Relaxed structures from a DFT study of MoO2(acac)2 adsorbed on Mo(321) precovered with 7.8 O per nm²

They can include metastable forms and reference structures, such as a clean host or a free molecule. Learned potentials proposed many of the starting structures, and made any amorphous part.

A slab (Mo99O13), relaxed in rev-vdW-DF2 with the first 45 atoms held:
112
Lattice="13.6343 0 0 -5.9991 12.2436 0 0 0 25" pbc="T T F"
Mo 0 0 6
Mo 2.363 1.36 6
Mo 4.727 2.721 6
Mo 7.09 4.081 6
Mo 9.453 5.442 6
Mo -1.818 6.802 6
Mo 0.545 8.162 6
Mo 2.909 9.523 6
Mo 5.272 10.883 6
Mo 9.271 0.291 6.841
Mo 11.635 1.652 6.841
Mo 0.364 3.012 6.841
Mo 2.727 4.373 6.841
Mo 5.09 5.733 6.841
Mo 7.453 7.093 6.841
Mo -3.818 8.454 6.841
Mo -1.454 9.814 6.841
Mo 0.909 11.175 6.841
Mo 4.908 0.583 7.683
Mo 7.272 1.943 7.683
Mo 9.635 3.304 7.683
Mo -1.636 4.664 7.683
Mo 0.727 6.025 7.683
Mo 3.09 7.385 7.683
Mo 5.454 8.745 7.683
Mo 7.817 10.106 7.683
Mo -3.454 11.466 7.683
Mo 0.545 0.875 8.525
Mo 2.909 2.235 8.525
Mo 5.272 3.595 8.525
Mo 7.635 4.956 8.525
Mo 9.998 6.316 8.525
Mo -1.272 7.677 8.525
Mo 1.091 9.037 8.525
Mo 3.454 10.397 8.525
Mo 5.817 11.758 8.525
Mo 9.817 1.166 9.366
Mo 12.18 2.526 9.366
Mo 0.909 3.887 9.366
Mo 3.272 5.247 9.366
Mo 5.636 6.608 9.366
Mo 7.999 7.968 9.366
Mo -3.272 9.328 9.366
Mo -0.909 10.689 9.366
Mo 1.454 12.049 9.366
Mo 3.107 0.098 10.207
Mo 5.455 1.484 10.208
Mo 7.831 2.819 10.208
Mo 10.193 4.203 10.206
Mo -1.083 5.548 10.224
Mo 1.285 6.914 10.209
Mo 3.64 8.272 10.219
Mo 6.014 9.63 10.214
Mo -5.272 10.996 10.212
Mo 8.234 5.868 11.037
Mo 12.403 0.409 11.07
Mo 1.131 1.777 11.07
Mo 3.504 3.141 11.052
Mo 5.857 4.514 11.068
Mo -3.054 7.219 11.078
Mo -0.679 8.572 11.055
Mo 1.677 9.943 11.075
Mo 4.051 11.298 11.064
Mo 8.023 0.704 11.894
Mo 10.412 2.04 11.902
Mo -0.894 3.433 11.896
Mo 1.502 4.776 11.906
Mo 3.843 6.149 11.912
Mo 6.206 7.506 11.906
Mo 8.577 8.864 11.921
Mo -2.694 10.222 11.881
Mo -0.325 11.57 11.915
Mo 8.454 3.754 12.728
Mo -0.453 6.453 12.748
Mo 3.738 1.024 12.777
Mo 6.084 2.4 12.758
Mo 10.774 5.08 12.842
Mo 1.893 7.84 12.806
Mo 4.28 9.182 12.763
Mo 6.614 10.58 12.81
Mo -4.629 11.906 12.755
Mo 6.427 5.35 13.447
Mo 1.636 2.663 13.477
Mo -2.477 8.059 13.517
Mo 2.258 10.777 13.518
Mo 13.028 1.207 13.59
Mo 4.092 3.922 13.574
Mo 8.681 6.67 13.584
Mo -0.207 9.385 13.572
Mo 4.481 12.167 13.58
Mo 10.869 2.809 14.224
Mo 6.172 0.001 14.308
Mo 8.399 1.622 14.3
Mo -0.392 4.059 14.343
Mo 1.902 5.594 14.295
Mo 4.345 6.779 14.33
Mo 6.626 8.35 14.303
Mo -4.546 9.541 14.321
Mo -2.283 11.052 14.284
O 3.337 2.224 14.425
O 10.493 6.375 14.43
O 1.584 9.066 14.439
O 6.269 11.759 14.455
O 6.519 1.896 14.774
O 0.02 5.96 14.753
O 4.741 8.668 14.766
O -4.154 11.434 14.761
O 10.079 1.207 15.195
O -1.025 2.445 15.24
O 3.621 5.161 15.198
O 8.346 7.951 15.213
O -0.569 10.649 15.204

A slab (Mo99O13), relaxed in rev-vdW-DF2 with the first 45 atoms held:
112
Lattice="13.6343 0 0 -5.9991 12.2436 0 0 0 25" pbc="T T F"
Mo 0 0 6
Mo 2.363 1.36 6
Mo 4.727 2.721 6
Mo 7.09 4.081 6
Mo 9.453 5.442 6
Mo -1.818 6.802 6
Mo 0.545 8.162 6
Mo 2.909 9.523 6
Mo 5.272 10.883 6
Mo 9.271 0.291 6.841
Mo 11.635 1.652 6.841
Mo 0.364 3.012 6.841
Mo 2.727 4.373 6.841
Mo 5.09 5.733 6.841
Mo 7.453 7.093 6.841
Mo -3.818 8.454 6.841
Mo -1.454 9.814 6.841
Mo 0.909 11.175 6.841
Mo 4.908 0.583 7.683
Mo 7.272 1.943 7.683
Mo 9.635 3.304 7.683
Mo -1.636 4.664 7.683
Mo 0.727 6.025 7.683
Mo 3.09 7.385 7.683
Mo 5.454 8.745 7.683
Mo 7.817 10.106 7.683
Mo -3.454 11.466 7.683
Mo 0.545 0.875 8.525
Mo 2.909 2.235 8.525
Mo 5.272 3.595 8.525
Mo 7.635 4.956 8.525
Mo 9.998 6.316 8.525
Mo -1.272 7.677 8.525
Mo 1.091 9.037 8.525
Mo 3.454 10.397 8.525
Mo 5.817 11.758 8.525
Mo 9.817 1.166 9.366
Mo 12.18 2.526 9.366
Mo 0.909 3.887 9.366
Mo 3.272 5.247 9.366
Mo 5.636 6.608 9.366
Mo 7.999 7.968 9.366
Mo -3.272 9.328 9.366
Mo -0.909 10.689 9.366
Mo 1.454 12.049 9.366
Mo 3.101 0.104 10.213
Mo 5.449 1.482 10.211
Mo 7.82 2.824 10.214
Mo 10.181 4.199 10.194
Mo -1.086 5.543 10.212
Mo 1.285 6.917 10.206
Mo 3.641 8.268 10.218
Mo 6.01 9.633 10.216
Mo -5.277 11 10.214
Mo 8.238 5.851 11.041
Mo 12.389 0.424 11.067
Mo 1.13 1.789 11.079
Mo 3.501 3.137 11.059
Mo 5.86 4.505 11.075
Mo -3.05 7.224 11.074
Mo -0.677 8.574 11.054
Mo 1.679 9.946 11.073
Mo 4.046 11.29 11.058
Mo 8.014 0.698 11.894
Mo 10.378 2.042 11.889
Mo -0.926 3.445 11.887
Mo 1.505 4.775 11.904
Mo 3.838 6.142 11.911
Mo 6.206 7.493 11.9
Mo 8.576 8.849 11.918
Mo -2.705 10.228 11.885
Mo -0.335 11.572 11.92
Mo 8.476 3.712 12.745
Mo -0.449 6.456 12.738
Mo -4.637 11.885 12.746
Mo 3.72 1.03 12.793
Mo 6.077 2.386 12.774
Mo 10.772 5.067 12.804
Mo 1.904 7.842 12.795
Mo 4.283 9.178 12.764
Mo 6.613 10.554 12.815
Mo 6.426 5.336 13.439
Mo 12.952 1.224 13.493
Mo 1.535 2.664 13.504
Mo -2.488 8.038 13.509
Mo 2.252 10.773 13.51
Mo 4.067 3.903 13.576
Mo 8.693 6.647 13.579
Mo -0.214 9.389 13.563
Mo 4.486 12.17 13.567
Mo 8.405 1.598 14.315
Mo -0.443 4.197 14.317
Mo 1.901 5.627 14.3
Mo 4.355 6.768 14.331
Mo 6.634 8.333 14.294
Mo -4.546 9.525 14.319
Mo -2.293 11.05 14.287
Mo 0.169 12.242 14.316
O 3.275 2.23 14.422
Mo 10.945 2.798 14.412
O 10.501 6.345 14.422
O 1.573 9.063 14.43
O 6.282 11.79 14.433
O 6.524 1.888 14.784
O 0.062 6.101 14.767
O 4.749 8.657 14.765
O -4.168 11.422 14.754
O 10.103 1.168 15.203
O 3.613 5.158 15.196
O 8.351 7.927 15.207
O -0.579 10.647 15.203
O -1.694 3.728 15.719

A slab (Mo99O13), relaxed in rev-vdW-DF2 with the first 45 atoms held:
112
Lattice="13.6343 0 0 -5.9991 12.2436 0 0 0 25" pbc="T T F"
Mo 0 0 6
Mo 2.363 1.36 6
Mo 4.727 2.721 6
Mo 7.09 4.081 6
Mo 9.453 5.442 6
Mo -1.818 6.802 6
Mo 0.545 8.162 6
Mo 2.909 9.523 6
Mo 5.272 10.883 6
Mo 9.271 0.291 6.841
Mo 11.635 1.652 6.841
Mo 0.364 3.012 6.841
Mo 2.727 4.373 6.841
Mo 5.09 5.733 6.841
Mo 7.453 7.093 6.841
Mo -3.818 8.454 6.841
Mo -1.454 9.814 6.841
Mo 0.909 11.175 6.841
Mo 4.908 0.583 7.683
Mo 7.272 1.943 7.683
Mo 9.635 3.304 7.683
Mo -1.636 4.664 7.683
Mo 0.727 6.025 7.683
Mo 3.09 7.385 7.683
Mo 5.454 8.745 7.683
Mo 7.817 10.106 7.683
Mo -3.454 11.466 7.683
Mo 0.545 0.875 8.525
Mo 2.909 2.235 8.525
Mo 5.272 3.595 8.525
Mo 7.635 4.956 8.525
Mo 9.998 6.316 8.525
Mo -1.272 7.677 8.525
Mo 1.091 9.037 8.525
Mo 3.454 10.397 8.525
Mo 5.817 11.758 8.525
Mo 9.817 1.166 9.366
Mo 12.18 2.526 9.366
Mo 0.909 3.887 9.366
Mo 3.272 5.247 9.366
Mo 5.636 6.608 9.366
Mo 7.999 7.968 9.366
Mo -3.272 9.328 9.366
Mo -0.909 10.689 9.366
Mo 1.454 12.049 9.366
Mo 3.11 0.111 10.213
Mo 5.458 1.478 10.209
Mo 7.831 2.82 10.213
Mo 10.179 4.204 10.212
Mo -1.084 5.555 10.206
Mo 1.273 6.916 10.211
Mo 3.645 8.269 10.211
Mo 6.011 9.631 10.208
Mo -5.268 10.994 10.217
Mo -0.671 8.592 11.034
Mo 12.397 0.414 11.069
Mo 1.14 1.777 11.074
Mo 3.502 3.146 11.064
Mo 5.858 4.499 11.074
Mo 8.238 5.852 11.061
Mo -3.052 7.228 11.069
Mo 1.679 9.947 11.07
Mo 4.051 11.293 11.055
Mo 8.032 0.701 11.891
Mo 10.399 2.04 11.92
Mo -0.898 3.434 11.86
Mo 1.498 4.771 11.917
Mo 3.823 6.152 11.902
Mo 6.231 7.488 11.901
Mo 8.561 8.86 11.911
Mo -2.71 10.229 11.897
Mo -0.331 11.583 11.921
Mo 3.717 1.03 12.804
Mo 6.079 2.385 12.76
Mo 8.463 3.735 12.792
Mo 10.831 5.096 12.795
Mo -0.498 6.524 12.768
Mo 1.899 7.857 12.778
Mo 4.283 9.167 12.754
Mo 6.62 10.556 12.803
Mo -4.632 11.88 12.754
Mo -2.503 8.099 13.432
Mo 12.978 1.248 13.53
Mo 1.575 2.645 13.507
Mo 6.337 5.376 13.487
Mo 2.255 10.775 13.505
Mo 4.061 3.917 13.582
Mo 8.811 6.627 13.583
Mo -0.217 9.419 13.57
Mo 4.522 12.099 13.579
Mo -0.423 4.2 14.217
Mo 6.176 0.029 14.322
Mo 8.434 1.53 14.292
Mo 10.926 2.711 14.332
Mo 1.852 5.615 14.296
Mo 4.333 6.767 14.336
Mo 6.635 8.303 14.293
Mo -4.575 9.493 14.336
Mo -2.283 11.072 14.302
O 8.042 4.938 14.432
O 1.566 9.07 14.423
O 6.324 11.78 14.443
O 3.298 2.236 14.454
O 4.756 8.666 14.747
O 6.564 1.921 14.77
O 11.285 4.57 14.779
O 0.018 6.115 14.771
O -4.172 11.382 14.763
O 10.153 1.129 15.212
O 3.559 5.186 15.216
O 8.344 7.871 15.206
O -0.561 10.678 15.211

A slab (Mo99O13), relaxed in rev-vdW-DF2 with the first 45 atoms held:
112
Lattice="13.6343 0 0 -5.9991 12.2436 0 0 0 25" pbc="T T F"
Mo 0 0 6
Mo 2.363 1.36 6
Mo 4.727 2.721 6
Mo 7.09 4.081 6
Mo 9.453 5.442 6
Mo -1.818 6.802 6
Mo 0.545 8.162 6
Mo 2.909 9.523 6
Mo 5.272 10.883 6
Mo 9.271 0.291 6.841
Mo 11.635 1.652 6.841
Mo 0.364 3.012 6.841
Mo 2.727 4.373 6.841
Mo 5.09 5.733 6.841
Mo 7.453 7.093 6.841
Mo -3.818 8.454 6.841
Mo -1.454 9.814 6.841
Mo 0.909 11.175 6.841
Mo 4.908 0.583 7.683
Mo 7.272 1.943 7.683
Mo 9.635 3.304 7.683
Mo -1.636 4.664 7.683
Mo 0.727 6.025 7.683
Mo 3.09 7.385 7.683
Mo 5.454 8.745 7.683
Mo 7.817 10.106 7.683
Mo -3.454 11.466 7.683
Mo 0.545 0.875 8.525
Mo 2.909 2.235 8.525
Mo 5.272 3.595 8.525
Mo 7.635 4.956 8.525
Mo 9.998 6.316 8.525
Mo -1.272 7.677 8.525
Mo 1.091 9.037 8.525
Mo 3.454 10.397 8.525
Mo 5.817 11.758 8.525
Mo 9.817 1.166 9.366
Mo 12.18 2.526 9.366
Mo 0.909 3.887 9.366
Mo 3.272 5.247 9.366
Mo 5.636 6.608 9.366
Mo 7.999 7.968 9.366
Mo -3.272 9.328 9.366
Mo -0.909 10.689 9.366
Mo 1.454 12.049 9.366
Mo 3.107 0.109 10.215
Mo 5.456 1.476 10.212
Mo 7.827 2.817 10.213
Mo 10.171 4.208 10.209
Mo -1.085 5.543 10.203
Mo 1.287 6.917 10.204
Mo 3.642 8.269 10.223
Mo 6.01 9.632 10.208
Mo -5.269 10.995 10.22
Mo -0.673 8.588 11.032
Mo 12.393 0.409 11.072
Mo 1.134 1.779 11.075
Mo 3.496 3.142 11.059
Mo 5.856 4.496 11.075
Mo 8.233 5.855 11.061
Mo -3.056 7.228 11.07
Mo 1.674 9.943 11.075
Mo 4.046 11.291 11.057
Mo -0.924 3.422 11.85
Mo 8.025 0.702 11.888
Mo 10.391 2.038 11.915
Mo 1.48 4.767 11.91
Mo 3.832 6.153 11.893
Mo 6.224 7.491 11.905
Mo 8.563 8.868 11.909
Mo -2.706 10.22 11.905
Mo -0.332 11.581 11.92
Mo -0.482 6.455 12.679
Mo 4.274 9.17 12.749
Mo 3.714 1.033 12.794
Mo 6.081 2.391 12.763
Mo 8.47 3.738 12.79
Mo 10.844 5.09 12.793
Mo 1.858 7.782 12.826
Mo 6.62 10.569 12.808
Mo -4.636 11.895 12.759
Mo -2.479 8.064 13.436
Mo 12.963 1.308 13.524
Mo 1.545 2.675 13.489
Mo 6.346 5.381 13.482
Mo 2.248 10.761 13.51
Mo 4.047 3.929 13.594
Mo 8.813 6.638 13.575
Mo -0.218 9.381 13.58
Mo 4.52 12.109 13.572
Mo 6.174 0.013 14.317
Mo 8.433 1.528 14.289
Mo 10.916 2.731 14.331
Mo 1.931 5.555 14.325
Mo 6.644 8.319 14.289
Mo -4.557 9.499 14.327
Mo -2.28 11.064 14.298
O 3.276 2.229 14.425
Mo -0.413 4.341 14.381
O 8.053 4.945 14.426
Mo 4.353 6.78 14.353
O 1.585 9.07 14.433
O 6.327 11.812 14.427
O 4.76 8.679 14.747
O 6.562 1.907 14.764
O 11.275 4.597 14.787
O -4.165 11.394 14.758
O 10.151 1.131 15.201
O 8.352 7.882 15.199
O -0.559 10.658 15.205
O 3.702 5.176 15.255
O 0.683 5.117 15.73

A slab (C10H14Mo100O19, net moment 1.6 μB), relaxed in rev-vdW-DF2 with the first 45 atoms held:
143
Lattice="13.6343 0 0 -5.9991 12.2436 0 0 0 27.5" pbc="T T F"
Mo 0 0 6
Mo 2.363 1.36 6
Mo 4.727 2.721 6
Mo 7.09 4.081 6
Mo 9.453 5.442 6
Mo -1.818 6.802 6
Mo 0.545 8.162 6
Mo 2.909 9.523 6
Mo 5.272 10.883 6
Mo 9.271 0.291 6.841
Mo 11.635 1.652 6.841
Mo 0.364 3.012 6.841
Mo 2.727 4.373 6.841
Mo 5.09 5.733 6.841
Mo 7.453 7.093 6.841
Mo -3.818 8.454 6.841
Mo -1.454 9.814 6.841
Mo 0.909 11.175 6.841
Mo 4.908 0.583 7.683
Mo 7.272 1.943 7.683
Mo 9.635 3.304 7.683
Mo -1.636 4.664 7.683
Mo 0.727 6.025 7.683
Mo 3.09 7.385 7.683
Mo 5.454 8.745 7.683
Mo 7.817 10.106 7.683
Mo -3.454 11.466 7.683
Mo 0.545 0.875 8.525
Mo 2.909 2.235 8.525
Mo 5.272 3.595 8.525
Mo 7.635 4.956 8.525
Mo 9.998 6.316 8.525
Mo -1.272 7.677 8.525
Mo 1.091 9.037 8.525
Mo 3.454 10.397 8.525
Mo 5.817 11.758 8.525
Mo 9.817 1.166 9.366
Mo 12.18 2.526 9.366
Mo 0.909 3.887 9.366
Mo 3.272 5.247 9.366
Mo 5.636 6.608 9.366
Mo 7.999 7.968 9.366
Mo -3.272 9.328 9.366
Mo -0.909 10.689 9.366
Mo 1.454 12.049 9.366
Mo 3.107 0.103 10.207
Mo 5.46 1.479 10.207
Mo 7.834 2.824 10.209
Mo 10.178 4.197 10.214
Mo -1.088 5.551 10.214
Mo 1.283 6.911 10.205
Mo 3.645 8.268 10.213
Mo 6.015 9.631 10.205
Mo -5.273 11 10.207
Mo 12.399 0.419 11.068
Mo 1.132 1.784 11.062
Mo 3.513 3.14 11.051
Mo 5.855 4.503 11.05
Mo 8.218 5.866 11.078
Mo -3.068 7.222 11.074
Mo -0.68 8.576 11.051
Mo 1.676 9.938 11.07
Mo 4.055 11.296 11.055
Mo 8.03 0.698 11.881
Mo 10.406 2.035 11.947
Mo -0.918 3.434 11.906
Mo 1.494 4.772 11.894
Mo 3.847 6.144 11.905
Mo 6.212 7.508 11.913
Mo 8.584 8.875 11.914
Mo -2.69 10.227 11.877
Mo -0.321 11.568 11.911
Mo -0.451 6.46 12.74
Mo 4.274 9.183 12.742
Mo -4.627 11.92 12.742
Mo 3.738 1.031 12.779
Mo 6.1 2.401 12.75
Mo 8.448 3.771 12.76
Mo 10.799 5.136 12.807
Mo 1.891 7.833 12.79
Mo 6.623 10.566 12.802
Mo 1.635 2.675 13.472
Mo 6.371 5.394 13.535
Mo -2.485 8.071 13.502
Mo 2.264 10.754 13.517
Mo 13.04 1.19 13.574
Mo 4.096 3.945 13.566
Mo -0.207 9.376 13.572
Mo 4.508 12.127 13.577
Mo 8.664 6.668 13.663
Mo 8.424 1.48 14.32
Mo 10.798 2.843 14.331
Mo -0.435 4.046 14.324
Mo 1.889 5.575 14.285
Mo 4.304 6.81 14.336
Mo 6.617 8.413 14.298
Mo -4.534 9.576 14.304
Mo -2.282 11.058 14.279
Mo 0.189 12.234 14.299
O 3.334 2.232 14.424
O -3.118 6.399 14.43
O 1.588 9.05 14.441
O 6.3 11.749 14.457
O 6.515 1.884 14.716
O 0.011 5.941 14.745
O 4.727 8.691 14.771
O -4.151 11.465 14.762
O 8.906 3.433 14.91
O 10.115 1.065 15.228
O -1.092 2.414 15.206
O 3.599 5.178 15.21
O 7.492 5.504 15.196
O -0.555 10.652 15.206
O 8.331 8.053 15.254
H 4.258 2.108 16.44
H -1.308 6.855 16.461
Mo 8.324 4.539 16.583
O 6.477 3.681 16.838
O 10.17 5.284 16.824
C 6.117 2.574 17.38
C 4.643 2.331 17.451
C -1.561 6.522 17.48
H -1.003 5.587 17.648
C -3.027 6.255 17.57
H 10.027 0.495 17.672
O 8.976 2.953 17.666
H 4.133 3.249 17.779
C 7.032 1.61 17.856
C 8.405 1.825 17.97
H 4.394 1.5 18.123
O 7.781 5.782 18.075
H 6.633 0.659 18.209
H -1.235 7.279 18.203
C 9.781 7.021 18.4
C 9.332 0.769 18.483
C 8.422 6.776 18.609
H 2.794 12.118 18.818
H -3.396 7.847 18.942
H 6.82 8.152 18.886
H 9.936 1.173 19.308
C 7.594 7.657 19.494
H 8.197 8.423 19.994
H 7.071 7.048 20.246

A slab (C10H14Mo100O19), relaxed in rev-vdW-DF2 with the first 45 atoms held:
143
Lattice="13.6343 0 0 -5.9991 12.2436 0 0 0 27.5" pbc="T T F"
Mo 0 0 6
Mo 2.363 1.36 6
Mo 4.727 2.721 6
Mo 7.09 4.081 6
Mo 9.453 5.442 6
Mo -1.818 6.802 6
Mo 0.545 8.162 6
Mo 2.909 9.523 6
Mo 5.272 10.883 6
Mo 9.271 0.291 6.841
Mo 11.635 1.652 6.841
Mo 0.364 3.012 6.841
Mo 2.727 4.373 6.841
Mo 5.09 5.733 6.841
Mo 7.453 7.093 6.841
Mo -3.818 8.454 6.841
Mo -1.454 9.814 6.841
Mo 0.909 11.175 6.841
Mo 4.908 0.583 7.683
Mo 7.272 1.943 7.683
Mo 9.635 3.304 7.683
Mo -1.636 4.664 7.683
Mo 0.727 6.025 7.683
Mo 3.09 7.385 7.683
Mo 5.454 8.745 7.683
Mo 7.817 10.106 7.683
Mo -3.454 11.466 7.683
Mo 0.545 0.875 8.525
Mo 2.909 2.235 8.525
Mo 5.272 3.595 8.525
Mo 7.635 4.956 8.525
Mo 9.998 6.316 8.525
Mo -1.272 7.677 8.525
Mo 1.091 9.037 8.525
Mo 3.454 10.397 8.525
Mo 5.817 11.758 8.525
Mo 9.817 1.166 9.366
Mo 12.18 2.526 9.366
Mo 0.909 3.887 9.366
Mo 3.272 5.247 9.366
Mo 5.636 6.608 9.366
Mo 7.999 7.968 9.366
Mo -3.272 9.328 9.366
Mo -0.909 10.689 9.366
Mo 1.454 12.049 9.366
Mo 3.102 0.109 10.225
Mo 5.468 1.472 10.225
Mo 7.817 2.834 10.221
Mo 10.181 4.183 10.205
Mo -1.099 5.558 10.201
Mo 1.282 6.903 10.192
Mo 3.652 8.274 10.185
Mo 6.018 9.625 10.219
Mo -5.254 10.986 10.208
Mo 3.487 3.139 11.037
Mo -0.675 8.58 11.048
Mo 1.678 9.933 11.043
Mo 12.396 0.404 11.054
Mo 1.124 1.781 11.066
Mo 5.853 4.511 11.056
Mo 8.22 5.862 11.052
Mo -3.049 7.202 11.064
Mo 4.046 11.291 11.067
Mo 1.455 4.782 11.848
Mo 8.018 0.691 11.94
Mo 10.382 2.046 11.893
Mo -0.899 3.418 11.913
Mo 3.843 6.143 11.875
Mo 6.19 7.519 11.922
Mo 8.601 8.825 11.934
Mo -2.697 10.206 11.923
Mo -0.343 11.563 11.925
Mo 1.89 7.838 12.712
Mo 3.755 1.034 12.766
Mo 6.056 2.442 12.825
Mo 8.46 3.75 12.775
Mo 10.799 5.123 12.778
Mo -0.41 6.46 12.76
Mo 4.256 9.201 12.781
Mo 6.671 10.552 12.766
Mo -4.64 11.93 12.783
Mo 12.949 1.221 13.537
Mo 1.712 2.665 13.481
Mo 3.911 4.072 13.497
Mo 6.43 5.303 13.507
Mo -2.385 7.982 13.544
Mo 2.224 10.751 13.53
Mo 8.668 6.72 13.624
Mo -0.076 9.42 13.566
Mo 4.66 12.161 13.617
Mo 6.078 0.104 14.348
Mo 8.446 1.369 14.342
Mo 10.821 2.783 14.313
Mo -0.421 4.09 14.315
Mo 4.228 6.947 14.299
Mo -4.602 9.618 14.346
Mo -2.27 10.853 14.335
O 1.096 0.936 14.408
Mo 1.891 5.683 14.376
O 10.486 6.306 14.421
Mo 6.604 8.18 14.443
O 3.987 10.397 14.432
O 5.636 3.683 14.552
O 4.148 0.522 14.744
O 8.918 3.263 14.734
O 7.118 10.082 14.732
O -0.127 5.968 14.753
O -1.067 2.446 15.202
O -2.858 9.168 15.179
O -0.448 10.475 15.233
O 1.812 11.937 15.185
O 10.236 1.04 15.288
O 8.405 7.86 15.317
O 5.697 7.089 15.744
Mo 5.051 5.084 15.975
O 3.274 6.205 16.104
O 6.994 4.665 16.525
H 9.601 5.452 16.485
C 2.003 5.87 16.549
H 2.621 1.283 16.622
O 3.933 3.486 16.613
H 1.403 7.931 16.694
C 1.746 4.481 16.777
C 2.663 3.407 16.858
H 0.73 4.259 17.118
H 1.089 1.966 17.25
H 0.17 6.757 17.215
C 1.246 6.976 17.216
C 2.184 2.048 17.28
H 9.353 3.884 17.276
C 9.178 4.965 17.38
C 7.706 5.235 17.44
O 4.888 5.71 17.948
H 2.536 1.844 18.305
H 9.693 5.346 18.27
H 1.589 7.085 18.26
C 7.181 6.036 18.464
C 5.815 6.173 18.712
H 7.879 6.468 19.179
H 4.726 7.747 19.644
C 5.319 6.87 19.946
H 4.646 6.202 20.503
H 6.138 7.195 20.597

A slab (C10H14Mo100O19), relaxed in rev-vdW-DF2 with the first 45 atoms held:
143
Lattice="13.6343 0 0 -5.9991 12.2436 0 0 0 27.5" pbc="T T F"
Mo 0 0 6
Mo 2.363 1.36 6
Mo 4.727 2.721 6
Mo 7.09 4.081 6
Mo 9.453 5.442 6
Mo -1.818 6.802 6
Mo 0.545 8.162 6
Mo 2.909 9.523 6
Mo 5.272 10.883 6
Mo 9.271 0.291 6.841
Mo 11.635 1.652 6.841
Mo 0.364 3.012 6.841
Mo 2.727 4.373 6.841
Mo 5.09 5.733 6.841
Mo 7.453 7.093 6.841
Mo -3.818 8.454 6.841
Mo -1.454 9.814 6.841
Mo 0.909 11.175 6.841
Mo 4.908 0.583 7.683
Mo 7.272 1.943 7.683
Mo 9.635 3.304 7.683
Mo -1.636 4.664 7.683
Mo 0.727 6.025 7.683
Mo 3.09 7.385 7.683
Mo 5.454 8.745 7.683
Mo 7.817 10.106 7.683
Mo -3.454 11.466 7.683
Mo 0.545 0.875 8.525
Mo 2.909 2.235 8.525
Mo 5.272 3.595 8.525
Mo 7.635 4.956 8.525
Mo 9.998 6.316 8.525
Mo -1.272 7.677 8.525
Mo 1.091 9.037 8.525
Mo 3.454 10.397 8.525
Mo 5.817 11.758 8.525
Mo 9.817 1.166 9.366
Mo 12.18 2.526 9.366
Mo 0.909 3.887 9.366
Mo 3.272 5.247 9.366
Mo 5.636 6.608 9.366
Mo 7.999 7.968 9.366
Mo -3.272 9.328 9.366
Mo -0.909 10.689 9.366
Mo 1.454 12.049 9.366
Mo 3.109 0.103 10.203
Mo 5.456 1.462 10.21
Mo 7.83 2.823 10.207
Mo 10.19 4.194 10.207
Mo -1.087 5.558 10.21
Mo 1.285 6.913 10.209
Mo 3.635 8.281 10.207
Mo 6.002 9.628 10.198
Mo -5.278 10.997 10.196
Mo 1.121 1.791 11.046
Mo 3.497 3.14 11.021
Mo 12.4 0.406 11.083
Mo 5.832 4.476 11.054
Mo 8.208 5.85 11.068
Mo -3.051 7.233 11.053
Mo -0.681 8.591 11.054
Mo 1.683 9.938 11.071
Mo 4.058 11.292 11.065
Mo 8.013 0.703 11.903
Mo 10.403 2.016 11.939
Mo -0.92 3.429 11.91
Mo 1.457 4.798 11.885
Mo 3.853 6.129 11.918
Mo 6.193 7.482 11.859
Mo 8.534 8.851 11.891
Mo -2.703 10.227 11.873
Mo -0.33 11.563 11.935
Mo 8.462 3.737 12.745
Mo -0.469 6.49 12.737
Mo -4.612 11.899 12.701
Mo 3.672 1.048 12.801
Mo 6.059 2.447 12.758
Mo 10.796 5.12 12.778
Mo 1.891 7.849 12.807
Mo 4.333 9.168 12.764
Mo 6.653 10.555 12.801
Mo 1.656 2.656 13.4
Mo 8.717 6.757 13.495
Mo -2.508 8.05 13.504
Mo 2.344 10.732 13.545
Mo -0.56 1.176 13.588
Mo 3.955 3.985 13.553
Mo 6.414 5.373 13.607
Mo -0.246 9.45 13.599
Mo 4.581 12.14 13.626
Mo 6.096 0.162 14.315
Mo 8.451 1.382 14.32
Mo 10.827 2.797 14.341
Mo -0.454 4.052 14.324
Mo 1.84 5.621 14.282
Mo 4.314 6.843 14.335
Mo -4.487 9.668 14.305
O 5.712 3.618 14.428
O 10.488 6.359 14.421
O 1.576 9.056 14.432
Mo -2.338 11.031 14.39
Mo 6.695 8.292 14.481
O 6.38 11.683 14.547
O 4.277 0.765 14.744
O 8.895 3.291 14.713
O 4.646 8.709 14.724
O -0.04 5.943 14.761
O 7.408 6.353 15.004
O -1.05 2.4 15.214
O 3.554 5.254 15.214
O 1.818 11.947 15.168
O 10.217 1.049 15.28
O -0.546 10.621 15.25
H 2.12 2.117 15.899
Mo 7.128 10.443 16.136
O -4.593 9.531 16.325
O 6.763 8.622 16.401
O -5.345 12.127 16.352
C -3.31 9.995 16.456
C 1.882 0.14 16.635
H -2.54 7.986 16.631
H 2.774 9.61 16.613
O 5.165 10.819 16.579
C -3.092 11.4 16.648
C 2.2 1.576 16.874
H -1.347 9.274 16.999
C -2.398 8.976 17.088
H -2.126 11.701 17.056
H 2.666 11.262 17.197
H 3.216 1.733 17.253
H 1.451 2.03 17.538
C 3.046 10.265 17.458
C 4.532 10.302 17.588
H -2.663 8.895 18.158
O 7.381 10.403 18.216
H 2.563 9.901 18.373
C 5.144 9.825 18.751
C 6.507 9.975 19.047
H 4.496 9.434 19.533
H 7.639 8.732 20.345
C 7.032 9.648 20.415
H 7.698 10.453 20.757
H 6.23 9.491 21.145
